Formula; Symmetry; Theory; Mean distance from the Hf site to its 4 nearest neighbours [Å]
HfSiN2O; Cm, no. 8; DFT (PBE); 2.065